| Compound | Space group | Case | Functional | Calculated bandgap energy [eV] | measured |
|---|---|---|---|---|---|
| trigonal scandium gallium nitride (Sc$_{2}$GaN$_{3}$) | P$\bar{3}$m1 | - | GW (G0W0 from PBE) | 1.7 | - |
| orthorhombic CoAg$_{2}$Cu intermetallic | Pmm2 | +3% biaxial strain in the (001) plane, other dimensions held | DFT (PBEsol) | 0.0 | - |
| monoclinic zirconium tin platinum sulfide (Zr$_{2}$SnPtS$_{8}$) | C2/m | +2.4% biaxial strain in the (100) plane | vdW-DF2 | 0.5 | - |
| cubic lithium iodide (LiI) | Fm$\bar{3}$m | - | GW (G0W0 from PBE) | 6.1 | band gap 6.1 eV (NaCl structure) |
| ScYO3 | P3m1 | - | DFT (PBE) | 3.6 | ScYO3 (phase not stated): band gap 5.8 eV (film, co-sputtered on Ge) |
| cubic Sn$_{2}$AuIn intermetallic | Fm$\bar{3}$m | - | DFT (PBE) | 0.0 | - |
| cubic calcium germanide (Ca$_{2}$Ge) | Fm$\bar{3}$m | - | HSE06 hybrid DFT | 1.0 | - |
| tantalum selenide (TaSe$_{2}$) | - | atomically thin sheet, on the lattice of MoSe2 | DFT (PBEsol) | 0.0 | - |
| cubic potassium cobalt fluoride (K$_{3}$CoF$_{6}$) | Fm$\bar{3}$m | +3% biaxial strain in the (001) plane | DFT (PBE) | 0.4 | - |
| hexagonal niobium molybdenum nitride (NbMoN$_{2}$) | P6$_{3}$/mmc | - | DFT (PBEsol) | 0.0 | - |
| rhombohedral potassium yttrium fluoride (KYF$_{4}$) | R$\bar{3}$m | - | r2SCAN meta-GGA | 8.0 | - |
| monoclinic TaNb$_{2}$CN$_{2}$ | C2/m | at 12 GPa | r2SCAN meta-GGA | 0.0 | - |